First-principles data

O solute at the Σ17 (530)[001] symmetrical tilt GB in bcc Mo, one solute atom per 0.87 nm²
functional: r2SCAN meta-GGA
remark: not checked against measurements
free surface segregation energy of an interstitial solute relative to bulk Mo, solute left in place on cleaving (< 0 when bound): -4.31 eV